Relaxed structures from a DFT study of the As vacancy at the As core of the Lomer edge dislocation in GaAs (F-43m)

They can include metastable forms and reference structures, such as a clean host or a free molecule. Learned potentials proposed many of the starting structures, and made any amorphous part.

The defect in the dipole's cell (As279Ga280, charge +3), relaxed in r2SCAN:
559
Lattice="19.9079 -20.1493 -2.0116 19.9108 20.1493 1.9971 0 0 16.0337" pbc="T T T"
Ga 19.971 -18.003 -0.014
As 22.054 -16.562 -0.013
As 18.094 -16.507 -0.014
Ga 24.439 -12.283 -0.013
Ga 20.451 -12.247 -0.013
Ga 16.559 -12.128 -0.012
Ga 12.638 -11.958 -0.023
As 26.514 -10.882 -0.012
As 22.46 -10.812 -0.013
As 10.614 -10.67 -0.007
As 14.648 -10.668 -0.014
As 18.543 -10.747 -0.011
Ga 8.618 -6.674 -0.002
Ga 12.599 -6.673 -0.012
Ga 16.506 -6.559 -0.013
Ga 20.375 -6.476 -0.012
Ga 24.379 -6.469 -0.011
Ga 28.459 -6.373 -0.01
Ga 32.571 -6.367 -0.005
As 10.614 -5.364 -0.005
As 6.715 -5.227 0
As 14.508 -5.221 -0.009
As 18.362 -5.033 -0.01
As 22.319 -5.026 -0.011
As 26.35 -4.971 -0.007
As 34.684 -4.957 -0.007
As 30.515 -4.837 -0.004
Ga 9.385 -1.242 -0.004
Ga 11.818 -1.245 -0.002
Ga 5.549 -0.825 -0.003
Ga 15.67 -0.821 -0.006
Ga 1.55 -0.746 -0.004
Ga 19.689 -0.742 -0.007
Ga 23.727 -0.699 -0.007
Ga 37.355 -0.703 -0.023
Ga 27.814 -0.63 -0.01
Ga 33.303 -0.62 -0.02
Ga 32.298 2.915 1.609
Ga 35.966 2.2 1.948
As 19.563 -19.396 1.995
Ga 18.308 -15.092 1.993
Ga 22.269 -15.14 1.992
As 20.338 -13.67 1.992
As 24.353 -13.737 1.991
As 16.495 -13.509 1.994
Ga 18.543 -9.354 1.993
Ga 22.462 -9.367 1.992
Ga 26.501 -9.393 1.992
Ga 30.52 -9.398 1.994
Ga 10.616 -9.327 1.997
Ga 14.636 -9.325 1.992
As 8.606 -8.016 2.002
As 12.628 -8.013 1.995
As 16.586 -7.927 1.993
As 20.479 -7.896 1.993
As 24.465 -7.928 1.993
As 28.508 -7.872 1.992
Ga 10.596 -4.035 1.999
Ga 6.828 -3.866 2.005
Ga 14.379 -3.862 1.994
Ga 18.158 -3.624 1.994
Ga 22.126 -3.598 1.993
Ga 26.207 -3.514 1.996
Ga 34.838 -3.5 1.999
Ga 30.417 -3.348 2.004
As 8.778 -2.518 1.998
As 12.43 -2.518 2.006
As 5.109 -2.215 2.001
As 16.107 -2.21 1.999
As 20.044 -2.144 1.997
As 24.045 -2.115 1.997
As 37.004 -2.11 1.987
As 28.176 -1.989 2.023
As 32.808 -1.974 1.994
Ga 8.184 1.907 1.999
Ga 13.027 1.905 2.003
Ga 4.062 2.097 2.001
Ga 17.164 2.096 2
Ga 21.184 2.145 1.998
Ga 25.12 2.206 2.009
As 10.611 3.105 2.001
As 6.245 3.466 1.998
As 14.98 3.458 2.005
As 19.089 3.58 2.003
As 23.064 3.639 1.999
As 26.821 3.876 2.013
As 34.354 3.963 1.988
As 30.455 4.252 2.029
Ga 8.602 7.721 2
Ga 12.628 7.721 2.002
Ga 16.698 7.862 2.003
Ga 20.692 7.893 2.003
Ga 24.596 7.993 2.002
Ga 28.512 8.163 2.001
As 10.616 9.248 2.001
As 14.624 9.268 2.002
As 18.68 9.332 2.003
As 22.61 9.383 2.002
As 26.507 9.465 2
Ga 24.63 13.579 2
Ga 16.758 13.689 2.006
Ga 20.766 13.665 2.001
As 18.821 15.122 1.999
As 22.777 15.107 1.997
Ga 28.812 2.525 2.154
Ga 19.971 -18.003 4.003
As 22.054 -16.562 3.997
As 18.094 -16.507 4
Ga 24.439 -12.283 3.996
Ga 20.451 -12.246 3.997
Ga 16.558 -12.128 3.998
Ga 12.639 -11.958 4.014
As 26.514 -10.882 3.997
As 22.46 -10.811 3.996
As 10.614 -10.67 4.003
As 14.648 -10.667 4
As 18.543 -10.747 3.997
Ga 8.619 -6.674 4.006
Ga 12.599 -6.673 3.998
Ga 16.506 -6.559 3.997
Ga 20.375 -6.475 3.998
Ga 24.376 -6.47 3.997
Ga 28.451 -6.378 3.997
Ga 32.571 -6.368 3.997
As 10.614 -5.364 4.004
As 6.715 -5.227 4.008
As 14.507 -5.222 4
As 18.361 -5.033 3.999
As 22.318 -5.024 3.999
As 26.346 -4.971 3.998
As 34.688 -4.961 3.996
As 30.506 -4.845 3.997
Ga 9.382 -1.243 4.004
Ga 11.815 -1.245 4.006
Ga 5.545 -0.826 4.006
Ga 15.664 -0.821 4.002
Ga 1.544 -0.748 4.007
Ga 19.678 -0.741 4.001
Ga 23.702 -0.699 4
Ga 33.499 -0.736 3.994
Ga 37.353 -0.708 3.994
Ga 27.847 -0.472 3.998
As 7.74 0.526 4.003
As 13.474 0.52 4.01
As 3.674 0.696 4.005
As 17.545 0.694 4.006
As 21.568 0.747 4.003
As 25.578 0.81 4
As 35.461 0.862 3.992
As 29.616 1.165 3.998
Ga 10.614 4.636 4.005
Ga 6.408 4.91 4.003
Ga 14.817 4.905 4.008
Ga 18.873 5.003 4.006
Ga 22.847 5.05 4.004
Ga 26.687 5.264 3.998
Ga 34.375 5.352 3.993
Ga 30.567 5.604 3.996
As 8.583 6.214 4.004
As 12.646 6.214 4.006
As 16.785 6.405 4.008
As 20.809 6.471 4.007
As 24.681 6.613 4.002
As 28.523 6.816 3.998
As 32.551 6.875 3.993
Ga 14.635 10.759 4.006
Ga 18.677 10.778 4.007
Ga 22.603 10.778 4.005
Ga 26.506 10.814 4.001
As 16.671 12.224 4.006
As 20.665 12.241 4.004
As 24.557 12.211 4.003
As 12.624 12.283 4.007
Ga 19.02 16.548 4.003
Ga 22.976 16.517 4.002
As 21.094 18.002 3.999
Ga 28.811 2.526 5.841
As 19.569 -19.401 6.006
Ga 18.309 -15.091 6.008
Ga 22.27 -15.139 6.003
As 20.34 -13.669 6.001
As 24.354 -13.736 6
As 16.502 -13.501 6.007
Ga 18.541 -9.355 6.002
Ga 22.462 -9.367 6.001
Ga 26.5 -9.393 6.002
Ga 30.52 -9.398 6.001
Ga 10.613 -9.328 6.007
Ga 14.637 -9.324 6.005
As 8.605 -8.015 6.011
As 12.627 -8.015 6.003
As 16.586 -7.926 6.004
As 20.478 -7.896 6.002
As 24.465 -7.928 6.001
As 28.508 -7.871 6.002
Ga 10.596 -4.035 6.008
Ga 6.828 -3.867 6.014
Ga 14.379 -3.862 6.003
Ga 18.158 -3.624 6.004
Ga 22.126 -3.598 6.005
Ga 26.207 -3.514 5.999
Ga 34.839 -3.501 5.993
Ga 30.417 -3.349 5.99
As 8.777 -2.519 6.007
As 12.43 -2.519 6.013
As 5.11 -2.215 6.011
As 16.107 -2.21 6.007
As 20.043 -2.144 6.004
As 24.045 -2.116 6.002
As 37.005 -2.111 6.001
As 28.176 -1.989 5.972
As 32.808 -1.975 5.995
Ga 8.184 1.908 6.007
Ga 13.027 1.905 6.012
Ga 4.062 2.097 6.01
Ga 17.164 2.096 6.009
Ga 21.184 2.145 6.006
Ga 25.12 2.205 5.992
Ga 35.965 2.2 6.037
As 10.611 3.105 6.01
As 6.244 3.466 6.007
As 14.98 3.457 6.014
As 19.089 3.58 6.012
As 23.065 3.638 6.009
As 26.82 3.876 5.985
As 34.352 3.962 5.997
As 30.455 4.253 5.963
Ga 8.601 7.72 6.009
Ga 12.628 7.721 6.01
Ga 16.698 7.861 6.011
Ga 20.692 7.893 6.01
Ga 24.596 7.993 6.003
Ga 28.512 8.164 5.993
As 10.615 9.247 6.009
As 14.624 9.267 6.01
As 18.68 9.331 6.011
As 22.61 9.383 6.008
As 26.506 9.466 6.003
Ga 24.631 13.579 6.008
Ga 16.76 13.684 6.009
Ga 20.767 13.664 6.008
As 18.822 15.121 6.007
As 22.778 15.107 6.006
Ga 32.297 2.913 6.38
Ga 19.965 -18.001 8.01
As 22.052 -16.562 8.006
As 18.088 -16.506 8.009
Ga 24.439 -12.283 8.005
Ga 20.451 -12.245 8.006
Ga 16.557 -12.128 8.015
Ga 12.629 -11.98 8.006
As 26.515 -10.882 8.006
As 22.46 -10.811 8.004
As 10.615 -10.675 8.008
As 14.637 -10.679 8.004
As 18.542 -10.746 8.008
Ga 8.618 -6.675 8.016
Ga 12.598 -6.674 8.007
Ga 16.506 -6.56 8.008
Ga 20.375 -6.475 8.007
Ga 24.379 -6.469 8.006
Ga 28.459 -6.373 8.005
Ga 32.571 -6.367 7.999
As 10.614 -5.365 8.013
As 6.715 -5.228 8.017
As 14.507 -5.223 8.009
As 18.361 -5.034 8.009
As 22.319 -5.026 8.008
As 26.35 -4.971 8.003
As 34.684 -4.957 8
As 30.515 -4.837 7.998
Ga 9.385 -1.242 8.012
Ga 11.818 -1.245 8.014
Ga 5.549 -0.825 8.015
Ga 15.67 -0.821 8.01
Ga 1.551 -0.745 8.018
Ga 19.689 -0.741 8.008
Ga 23.727 -0.698 8.006
Ga 37.355 -0.702 8.01
Ga 27.815 -0.632 8.006
Ga 33.302 -0.62 8.008
As 7.743 0.526 8.011
As 13.477 0.52 8.018
As 3.679 0.696 8.014
As 17.553 0.693 8.014
As 21.585 0.747 8.011
As 25.621 0.82 8.004
As 35.46 0.82 8.021
As 31.732 1.286 8.047
As 29.251 1.355 7.986
Ga 10.614 4.636 8.014
Ga 6.409 4.91 8.012
Ga 14.817 4.905 8.016
Ga 18.872 5.003 8.015
Ga 22.843 5.049 8.011
Ga 26.692 5.265 7.98
Ga 34.4 5.339 8.032
Ga 30.515 5.57 7.991
As 8.583 6.215 8.013
As 12.646 6.214 8.014
As 16.785 6.405 8.017
As 20.808 6.471 8.016
As 24.681 6.609 8.001
As 28.509 6.83 7.999
As 32.531 6.829 7.995
Ga 14.634 10.759 8.013
Ga 18.677 10.778 8.014
Ga 22.602 10.777 8.012
Ga 26.507 10.812 8.007
As 16.671 12.224 8.012
As 20.665 12.241 8.012
As 24.557 12.209 8.011
As 12.624 12.283 8.011
Ga 19.021 16.548 8.01
Ga 22.976 16.517 8.01
As 21.095 18.002 8.01
As 19.563 -19.402 10.011
Ga 18.306 -15.086 10.01
Ga 22.269 -15.139 10.009
As 20.339 -13.668 10.009
As 24.353 -13.736 10.009
As 16.482 -13.516 10.01
Ga 18.542 -9.352 10.01
Ga 22.462 -9.367 10.009
Ga 26.503 -9.391 10.01
Ga 30.523 -9.396 10.009
Ga 10.614 -9.334 10.014
Ga 14.63 -9.334 10.009
As 8.606 -8.019 10.019
As 12.626 -8.017 10.012
As 16.581 -7.933 10.01
As 20.479 -7.895 10.011
As 24.467 -7.928 10.01
As 28.512 -7.869 10.009
Ga 10.597 -4.035 10.016
Ga 6.828 -3.867 10.022
Ga 14.381 -3.861 10.011
Ga 18.162 -3.623 10.011
Ga 22.132 -3.596 10.011
Ga 26.214 -3.524 10.01
Ga 34.835 -3.513 10.01
Ga 30.503 -3.356 10.008
As 8.778 -2.518 10.015
As 12.431 -2.519 10.021
As 5.111 -2.215 10.019
As 16.11 -2.211 10.015
As 20.049 -2.144 10.013
As 24.056 -2.114 10.011
As 37.001 -2.117 10.009
As 28.213 -2.022 10.014
As 32.833 -2.015 10.004
Ga 8.185 1.908 10.016
Ga 13.029 1.905 10.02
Ga 4.062 2.098 10.019
Ga 17.166 2.095 10.017
Ga 21.185 2.144 10.015
Ga 25.124 2.199 10.009
Ga 35.944 2.219 10.021
Ga 28.782 2.681 10.003
Ga 32.254 2.688 10.032
As 10.612 3.105 10.018
As 6.245 3.467 10.016
As 14.981 3.457 10.023
As 19.091 3.579 10.02
As 23.065 3.636 10.016
As 26.763 3.932 10.011
As 34.285 3.93 10.008
As 30.518 4.278 10.004
Ga 8.602 7.721 10.017
Ga 12.628 7.721 10.018
Ga 16.698 7.862 10.019
Ga 20.691 7.893 10.019
Ga 24.596 7.991 10.005
Ga 28.51 8.164 10.008
As 10.616 9.248 10.017
As 14.624 9.269 10.018
As 18.68 9.332 10.019
As 22.61 9.382 10.014
As 26.504 9.465 10.01
Ga 24.631 13.576 10.016
Ga 16.758 13.688 10.011
Ga 20.768 13.663 10.017
As 18.823 15.121 10.015
As 22.778 15.106 10.015
Ga 19.965 -18.001 12.012
As 22.052 -16.563 12.013
As 18.088 -16.506 12.01
Ga 24.44 -12.282 12.013
Ga 20.451 -12.245 12.012
Ga 16.558 -12.128 12.005
Ga 12.629 -11.981 12.019
As 26.515 -10.881 12.014
As 22.461 -10.811 12.013
As 10.615 -10.675 12.021
As 14.637 -10.68 12.015
As 18.542 -10.746 12.012
Ga 8.619 -6.675 12.022
Ga 12.599 -6.674 12.014
Ga 16.507 -6.559 12.011
Ga 20.377 -6.474 12.015
Ga 24.38 -6.47 12.014
Ga 28.466 -6.374 12.014
Ga 32.579 -6.372 12.014
As 10.614 -5.365 12.02
As 6.716 -5.228 12.024
As 14.508 -5.222 12.016
As 18.362 -5.033 12.015
As 22.322 -5.024 12.016
As 26.354 -4.974 12.015
As 34.693 -4.969 12.013
As 30.525 -4.845 12.014
Ga 9.385 -1.242 12.021
Ga 11.818 -1.245 12.023
Ga 5.548 -0.825 12.023
Ga 15.671 -0.821 12.019
Ga 1.547 -0.744 12.023
Ga 19.691 -0.742 12.018
Ga 23.727 -0.701 12.016
Ga 37.34 -0.697 12.01
Ga 27.808 -0.621 12.015
Ga 33.25 -0.62 12.011
As 7.743 0.526 12.019
As 13.478 0.519 12.027
As 3.677 0.696 12.022
As 17.554 0.693 12.023
As 21.586 0.747 12.02
As 25.618 0.82 12.018
As 35.442 0.819 12.009
As 29.275 1.345 12.014
As 31.76 1.329 12.012
Ga 10.615 4.636 12.022
Ga 6.409 4.911 12.021
Ga 14.817 4.906 12.025
Ga 18.871 5.003 12.023
Ga 22.843 5.048 12.021
Ga 26.673 5.302 12.017
Ga 34.376 5.314 12.009
Ga 30.523 5.579 12.012
As 8.584 6.215 12.021
As 12.646 6.215 12.023
As 16.784 6.406 12.026
As 20.806 6.471 12.024
As 24.662 6.628 12.02
As 28.513 6.834 12.015
As 32.534 6.837 12.01
Ga 14.635 10.761 12.02
Ga 18.676 10.781 12.021
Ga 22.606 10.772 12.022
Ga 26.507 10.808 12.018
As 16.67 12.228 12.018
As 20.668 12.238 12.021
As 24.558 12.207 12.02
As 12.626 12.286 12.018
Ga 19.018 16.549 12.021
Ga 22.977 16.516 12.019
As 21.095 18 12.018
As 19.568 -19.401 14.017
Ga 18.31 -15.091 14.012
Ga 22.27 -15.139 14.016
As 20.34 -13.669 14.016
As 24.354 -13.736 14.016
As 16.503 -13.5 14.013
Ga 18.542 -9.354 14.016
Ga 22.462 -9.367 14.017
Ga 26.503 -9.391 14.018
Ga 30.523 -9.396 14.02
Ga 10.613 -9.328 14.022
Ga 14.637 -9.325 14.013
As 8.605 -8.015 14.028
As 12.628 -8.015 14.019
As 16.586 -7.927 14.017
As 20.479 -7.897 14.018
As 24.467 -7.928 14.018
As 28.512 -7.869 14.019
Ga 10.597 -4.036 14.023
Ga 6.829 -3.867 14.03
Ga 14.381 -3.861 14.018
Ga 18.161 -3.624 14.019
Ga 22.132 -3.596 14.02
Ga 26.214 -3.523 14.019
Ga 34.835 -3.513 14.015
Ga 30.503 -3.356 14.02
As 8.779 -2.518 14.023
As 12.431 -2.519 14.03
As 5.111 -2.215 14.027
As 16.11 -2.211 14.024
As 20.048 -2.144 14.022
As 24.056 -2.115 14.021
As 37.001 -2.117 14.012
As 28.213 -2.021 14.016
As 32.833 -2.015 14.019
Ga 8.185 1.908 14.024
Ga 13.029 1.905 14.028
Ga 4.062 2.098 14.025
Ga 17.166 2.095 14.026
Ga 21.185 2.144 14.024
Ga 25.124 2.2 14.027
Ga 35.944 2.219 13.995
Ga 28.784 2.681 14.025
Ga 32.255 2.688 13.991
As 10.613 3.106 14.026
As 6.245 3.466 14.024
As 14.981 3.457 14.031
As 19.091 3.579 14.028
As 23.065 3.636 14.026
As 26.764 3.931 14.022
As 34.286 3.931 14.011
As 30.519 4.278 14.02
Ga 8.603 7.722 14.025
Ga 12.629 7.723 14.026
Ga 16.697 7.864 14.028
Ga 20.689 7.895 14.028
Ga 24.596 7.991 14.033
Ga 28.51 8.164 14.021
As 10.616 9.25 14.026
As 14.624 9.271 14.026
As 18.678 9.336 14.028
As 22.61 9.382 14.03
As 26.505 9.465 14.026
Ga 24.632 13.576 14.025
Ga 16.762 13.683 14.026
Ga 20.769 13.663 14.025
As 18.825 15.118 14.023
As 22.78 15.105 14.023
As 7.743 0.526 16.027
As 13.477 0.52 16.035
As 3.678 0.696 16.03
As 17.552 0.693 16.031
As 21.584 0.747 16.028
As 25.619 0.82 16.032
As 35.461 0.821 15.997
As 31.734 1.287 15.977
As 29.254 1.354 16.042
Ga 10.614 4.636 16.03
Ga 6.409 4.91 16.028
Ga 14.817 4.906 16.033
Ga 18.871 5.004 16.032
Ga 22.843 5.05 16.03
Ga 34.401 5.34 15.987
Ga 30.515 5.568 16.033
As 8.584 6.215 16.029
As 12.646 6.215 16.031
As 16.785 6.406 16.033
As 20.807 6.472 16.032
As 24.68 6.609 16.038
As 28.509 6.83 16.03
As 32.531 6.828 16.025
Ga 14.635 10.761 16.032
Ga 18.676 10.781 16.034
Ga 22.602 10.778 16.032
Ga 26.508 10.811 16.029
As 16.67 12.228 16.033
As 20.665 12.242 16.031
As 24.557 12.209 16.03
As 12.626 12.286 16.033
Ga 19.018 16.548 16.026
Ga 22.976 16.517 16.026
As 21.095 18.001 16.024
Ga 26.692 5.265 16.052
